Calculated properties

MoCrP2 (P63/mmc) | r²SCAN | ρ 6.07 g/cm³ | energy relative to competing phases 14 meV per atom | cohesive energy of the solid 4.60 eV atom⁻¹ | N(E_F) 0.31 per eV per atom